OFR2 predicts that a neutral S-on-Bi antisite in ScBi2S4Br (C2/m) (48-atom cell) has a calculated electronic gap between occupied and empty levels of 0.336 eV.
SOGGA predicts that Fe₂Pt₂PdMn₃ (C2/m) has a net spin moment of 1.99 μB/atom.